gaseous PMe2(OiPr) (name: isopropoxydimethylphosphine) was studied in ωB97X-D3(BJ), where its Hirshfeld charge on P equals 0.17 e, its charge per CH3 ligand (Hirshfeld) equals -0.03 e and its q_Hirshfeld(OiPr) equals -0.11 e.